{"formula": "α-cristobalite SiO2(101) at a hydroxyl coverage of 4.9 nm⁻² (one OH per silanol Si)", "case": "reaction O-SiH3* + AcOH → O-SiH2(OAc)* + H2 (co-reactant's ligand exchange; following O-H* + SiH3(NiPr2) → O-SiH3* + HNiPr2; the grafted Si is bonded to one O of the surface), A_cell = 1.63 nm²", "xc": "RPBE//r2SCAN+rVV10", "remark": "not checked against measurements", "adsorption energy E_ads of the reactant (negative = exothermic) [eV]": -0.26, "overall reaction energy ΔE (isolated reactants → isolated products) [eV]": -0.56, "E(separated products) − E(separated reactants) at the best site found [eV]": -0.76, "ΔE (separated reactants → adsorbed products, before desorption) [eV]": -0.58, "energy of desorption of the volatile reaction product [eV]": 0.01}
{"formula": "2×1-reconstructed Si(100) with OH and H sharing each dimer and no alternation of the OH side along the row", "case": "reaction O-H* + Sn(NMe2)4 → O-Sn(NMe2)3* + HNMe2 (first ligand exchange), in-plane supercell area 1.18 nm²", "xc": "HSE06-D3(BJ)//r2SCAN+rVV10", "remark": "not checked against measurements", "E_ads before reaction (negative = bound) [eV]": -1.28, "reaction energy ΔE, separated reactants → separated products [eV]": -1.41, "reaction energy ΔE, separated reactants → adsorbed products (before desorption) [eV]": -1.84, "desorption energy of the volatile product [eV]": 0.44}